First-principles data

Q: What does HSE give for C2HO2Cl3 (P21/c, no. 14)?
A: The theoretical minimum direct energy gap is 6.10 eV and the theoretical E_g^SOC is 6.06 eV.